Crystal; System; Functional; Remark; Lowest formation energy plus long-range migration barrier (charge +1) [eV]
H_i in a-In-Ga-Zn-O (In:Ga:Zn = 1:2:1); mean over samples, Fermi level at the conduction band minimum, against ½H2; DFT-r2SCAN; "a learned potential made the glass; the activation energy is too high, to judge by measurements"; 0.22